DFT results

Compound	Case	Theory	Remark	Chemical shift ΔEb of the C 1s core level relative to C with 3 H and one Ga as bonded neighbours in an isolated Ga(CH3)3 molecule [eV]
dried non-crystalline SiO2 with strained, surface-exposed Si and free OH at an areal density of 1.4 nm⁻²	C atom (in CH3; bonded to 3 H, and to Si of the surface) of reacted GaMe3 (split into C2H6Ga (on O) and CH3 (on Si)), coverage = 0.69/nm2	HSE06 ΔSCF on r2SCAN+rVV10 geometries	not checked against measurements; one small patch, and a learned potential made the glass; the surface is metastable, as it has a lower form; other products may be lower	0.74